First-principles data

Within DD-r2SCANH, the point defect N_S (site 2 of 2) in SeS (P2_12_12_1) (1 in every 16 substituted) is found to have a theoretical widest DOS gap near the Fermi level EF of 1.671 eV, a theoretical E_LUMO − E_HOMO of 1.671 eV, a total spin magnetic moment of the cell of 1 μB and a largest atomic spin magnetic moment of 0.376 μB. The neutral point defect Vac_Fr in FrRb2Ag3Sb2 (R-3m) (32-atom supercell) was studied in revPBE0, where its theoretical widest DOS gap near the Fermi level EF equals 1.730 eV and its largest atomic spin magnetic moment equals 0.075 μB.